Simulation summary

According to r2SCAN+rVV10, BMe3 adsorbed on bare α-Al2O3(0001) (undissociated, 0.73 molecules/nm²) has an adsorbate charge state from Bader charge analysis (net charge, electron gain negative) of -0.05 e and a vacuum level shift upon adsorption of -0.19 eV.